{"compound": "monoclinic gallia", "system": "Ca substituting for Ga neighboring Zr substituting for Ga, charge +1, spin 1/2, on the Ga site with 6 O at a mean 2.00 Å and the Ga site with 6 O at a mean 2.00 Å, about C1 symmetry, nucleus: Ga with 6 O at 1.94 to 2.08 Å, 4.35 Å from the atom with the most spin", "method": "DD-PBE0 on HSE06 geometries", "remark": "the isotropic part lacks core polarization", "⁶⁹Ga isotropic hyperfine coupling [MHz]": -8.52, "anisotropic part (A∥ − a_iso)/2 of the ⁶⁹Ga hyperfine interaction [MHz]": 0.75}
{"compound": "wurtzite gallium mononitride", "system": "As substituting for N neighboring Zn substituting for Ga, charge 0, spin 1/2, about Cs symmetry, nucleus: Ga with 3 N at 1.92 to 1.94 Å and 1 As at 2.28 Å, 2.28 Å from the atom with the most spin, mean of 2 alike", "method": "r²SCAN on HSE06 geometries", "remark": "the isotropic part lacks core polarization; in a test radical the isotropic part was over 25% off the all-electron value", "⁶⁹Ga isotropic hyperfine coupling [MHz]": -40.2, "anisotropic part (A∥ − a_iso)/2 of the ⁶⁹Ga hyperfine interaction [MHz]": 3.35}